Formula	Symmetry	Functional	Unit-cell parameter a [Å]
Sr2CuAsO6	#225	DFT (PBEsol)	7.673